Calculated properties

calcium vanadium oxide (CaV2O5) (#59) by DFT-HSE06 → computed gap between filled and empty levels 3.374 eV, largest spin moment on one atom 0.774 μB
In6 S12 Se1 Te2 (#87) by PET-OMat-S (machine-learned potential) → volume 27.7 Å³/atom
lithium radium silver arsenide (LiRaAgAs2) (#119), (1 0 0) surface, 6.9 Å thick film by DFT-PBEsol → surface energy 0.75 J/m2
YPt2Al (R-3m), (11-20) surface, 8.7 Å film by DFT-PBEsol → work function 4.32 eV
orthorhombic antiperovskite Ba3GeO, (1 0 0) surface, 3.8 Å thick film by MACE-MPA-0 (machine-learned potential) → surface energy 0.41 J/m2
zinc-blende ZnS (F-43m), Ag substituting for Zn, 1 in 27 by DFT-PBEsol → computed widest gap near the Fermi level 1.826 eV, computed gap between filled and empty levels 0.000 eV; vs measured: undoped ZnS (β, F-43m): band gap 3.6 eV (0 K)
magnesium platinum oxide (MgPtO3) (#161) by optB88-vdW → computed smallest direct gap 1.298 eV
In2ZrTe3 (C2/m), (010) surface, 19.2 Å film by DFT-r2SCAN → surface energy 0.49 J/m2
intermetallic V2MoMn (#216) by DFT-PBEsol → elastic constant C44 74.46 GPa, Poisson's ratio (Hill average) 0.325, longitudinal speed of sound in a polycrystal 6.793 km/s, transverse speed of sound in a polycrystal 3.459 km/s, elastic Debye temperature 494.0 K
VFe4Pt5 (P4/mmm) by SevenNet-l3i5 (machine-learned potential) → elastic constant C44 74.77 GPa, Poisson's ratio (Hill average) 0.367, longitudinal speed of sound in a polycrystal 4.566 km/s, transverse speed of sound in a polycrystal 2.094 km/s, elastic Debye temperature 291.3 K
F2 N2 Zn1 (#12), C(N), substitution level 1/14 by rev-vdW-DF2 (remark: doubtful: it includes the strain energy of another functional's geometry) → substitution energy 4.43 eV
YAl6 (P4/nbm), neutral Y interstitial, 28-atom cell by vdW-DF-C09 → density of states within about 0.4 eV of the Fermi level 0.391 states/eV per atom
Cs1 S2 Se1 Ti1 (#2), (1 0 0) surface, 16.1 Å thick film by DFT-HSE06 → electron affinity 3.66 eV
Be1 O1 Se1 (#198) by DFT-PBEsol → mean electron mass 0.57 m_e
Fr2Ni3S4 (Fmmm) by DFT-HSE06 → computed widest gap near the Fermi level 2.400 eV, computed gap between filled and empty levels 2.400 eV
potassium iridium sulfide (KIrS2) (#164), (11-20) surface, 3.7 Å thick film by DFT-r2SCAN → ionization energy 3.28 eV
intermetallic ZrIrCoZn (#216) by DFT-PBEsol (remark: without LO-TO splitting) → top optical phonon 224 cm-1
chromium sulfide chloride (#59), neutral Cu(i), calculated in a cell of 24 atoms by MS-B86bl → computed widest gap near the Fermi level 0.581 eV, computed gap between filled and empty levels 0.000 eV
yttrium scandium indium nitride (YSc4InN6) (#156), neutral V(N) (site 3 of 6), calculated in a cell of 36 atoms by DFT-HSE06 → computed widest gap near the Fermi level 0.939 eV, computed gap between filled and empty levels 0.000 eV
intermetallic Mg3Sc2Co2 (#10) by PBEsol+DMFT → largest lasting moment of a d shell in the paramagnet 0.267 μB, largest instantaneous moment of a d shell 1.425 μB, mass enhancement of the quasiparticles 1.335
Bi1 K1 Se1 Te1 (#160), (11-20) surface, 10.9 Å thick film by HISS+SOC → electron affinity 3.63 eV
CrB-type LaGa, (1 0 0) surface, 6.7 Å thick film by DFT-PBEsol → surface energy 1.12 J/m2
Co1 Ge1 La1 N1 (#129), (1 0 0) surface, 5.7 Å thick film by DFT-PBEsol → density of states within about 0.2 eV of the Fermi level 0.711 states/eV per atom, spin polarisation near the Fermi level -33.41 %, largest spin moment on one atom 0.735 μB
2H-tungsten ditelluride (#194), sheet, 2L by DFT (LDA) → ionization energy 4.90 eV